First-principles data

tetragonal TiAlN2 [P-4m2] | DFT (PBEsol) | formation energy -1.31 eV atom⁻¹
wurtzite magnesium selenide [P6_3mc] | PET-OMAD-S (machine-learned potential) | formation energy -1.22 eV atom⁻¹; vs lab value: MgSe (NaCl type (B1), Fm-3m): formation enthalpy = -272 kJ/mol, or -1.41 eV/atom (298 K)
tetragonal TaMo2Pt [P4_2/mmc] | DFT (PBEsol) | formation energy -0.22 eV atom⁻¹
trigonal Nb4Ru2CN [P-3m1] | DFT (PBEsol) | formation energy -0.50 eV atom⁻¹